Calculated properties

Ta5Mo4 (P-3m1) by r2SCAN+SOC → density of states within about 0.4 eV of the Fermi energy 0.792 states/eV per atom
calcium pyrotantalate (Ca2Ta2O7) (C2/m), Hf(Ta) center, sublattice concentration 1/6 by r2SCANh → theoretical widest DOS gap near the Fermi level EF 4.982 eV, theoretical energy gap between occupied and unoccupied states 1.051 eV, total spin magnetic moment of the cell 1 μ_B, largest atomic spin magnetic moment 0.463 μ_B
Al2Te5 (C2/m), atomically thin sheet, 1 layer thick by HISS+SOC → theoretical smallest direct gap 2.121 eV
(110) Ti3GaC surface (C2/m), thickness t = 5.9 Å by DFT-PBEsol → surface energy per unit area 2.57 J m-2
KH8N3 (C2221), P substituting for N (3-fold site), 1 in 18 by SCAN → theoretical widest DOS gap near the Fermi level EF 2.564 eV, theoretical energy gap between occupied and unoccupied states 2.564 eV
Mg2CdHgZn4Te8 (Amm2) by MACE-MPA-0 (machine-learned potential) → atomic volume 32.7 Å³ per atom
indium monotelluride-II, I(Te) center, sublattice concentration 1/16 by DFT-PBEsol → density of states within about 0.4 eV of the Fermi energy 0.455 states/eV per atom
Ca4Tl4S4BrCl3 (R3m) by rev-vdW-DF2 → atomic volume 28.1 Å³ per atom
(11-20) RbLiSnF6 surface (P312), thickness t = 10.8 Å by HSE12 → theoretical band gap Eg 5.11 eV
AuI (Fddd), Br substituting for I, 1 in 16 by MS0 (remark: doubtful: it includes the strain energy of another functional's geometry) → substitution energy E_sub 0.03 eV
3R-copper indium oxide, Se(O) center, sublattice concentration 1/14 by DFT-r2SCAN → a-axis length 3.352 Å, unit cell dimension c 17.68 Å, mean dopant–nearest-neighbour distance 2.105 Å, volume change per atom 4.901 %
Ru3CuAl8 (Immm), (010) surface, 4.2 Å film by DFT-PBEsol → density of states within about 0.2 eV of the Fermi energy 0.582 states/eV per atom